Calculated properties

triclinic BaSrH2Br4 (P1), ordered, space group P1, 50% unlike pairs; hybrid DFT (HSE06); enthalpy of formation -1.81 eV/atom
tetragonal TiCuAl2 (P4/mmm); mBEEF; enthalpy of formation -0.40 eV/atom
tetragonal Pb3Hg2S4Se (I-4m2); DFT (PBEsol); enthalpy of formation -0.24 eV/atom
monoclinic NaSnH (P2_1/m); DFT (PBEsol); enthalpy of formation -0.13 eV/atom
CaZrNb2O8 (I-4m2); MACE-MPA-0 (machine-learned potential); enthalpy of formation -2.95 eV/atom
orthorhombic Hf3TaAu8 (Immm); SevenNet-0 (machine-learned potential); enthalpy of formation -0.41 eV/atom
PbHgTe2 (C2); DFT (r2SCAN); enthalpy of formation -0.25 eV/atom
monoclinic AuSbTe (C2/m); SCAN (remark: doubtful: it includes the strain energy of another functional's geometry); enthalpy of formation -0.11 eV/atom
Fe8Al3 (R-3m), spins ferromagnetic; DFT (r2SCAN); enthalpy of formation -0.19 eV/atom
rhombohedral In3GaAsSb3 (R3m); BEEF-vdW; enthalpy of formation -0.13 eV/atom
tetragonal Ni4InSn2Sb (I4/mmm); SOGGA11; enthalpy of formation -0.06 eV/atom
tetragonal V6CrRu (P4/mmm); MS-PBEl (remark: doubtful: it includes the strain energy of another functional's geometry); enthalpy of formation -0.18 eV/atom
tetragonal RuNi3Al4 (P4/mmm); MACE-MPA-0 (machine-learned potential); enthalpy of formation -0.68 eV/atom
monoclinic SrGe5Te6 (C2/m); DFT (r2SCAN); enthalpy of formation -0.28 eV/atom
monoclinic Sn7S5Se2 (C2/m); DFT (r2SCAN) (remark: doubtful: it includes the strain energy of another functional's geometry); enthalpy of formation -0.40 eV/atom
trigonal Ga2Al2SbAs3 (P3m1); PBEsol+D3(BJ) (remark: doubtful: it includes the strain energy of another functional's geometry); enthalpy of formation -0.19 eV/atom
triclinic C48H20I4 (P-1); HSE06+D3(BJ) (remark: doubtful: it includes the strain energy of another functional's geometry); enthalpy of formation 0.05 eV/atom
trigonal In2CAt2 (P-3m1); r2SCAN+D3(BJ); enthalpy of formation 0.24 eV/atom
Ta3Pt2 (I4/mmm); SCAN (remark: doubtful: it includes the strain energy of another functional's geometry); enthalpy of formation -0.59 eV/atom
monoclinic Pb3Sn3S4Se2 (C2/m); PET-MAD-S 1.6 (machine-learned potential); enthalpy of formation -0.55 eV/atom
monoclinic La5LuAs6 (C2/m); SevenNet-0 (machine-learned potential); enthalpy of formation -1.55 eV/atom
cubic Mg4Hf4Cu3AgAu4 (P-43m); DFT (r2SCAN); enthalpy of formation -0.38 eV/atom
Pt3Ni5 (I-4m2); hybrid DFT (HSE06) (remark: doubtful: the cell isn't fully relaxed); enthalpy of formation -0.27 eV/atom
zinc blende HgO; DFT (PBEsol); enthalpy of formation -0.25 eV/atom; vs measured: HgO (montroydite, Pnma): formation enthalpy -21.7 kcal/mol (red form)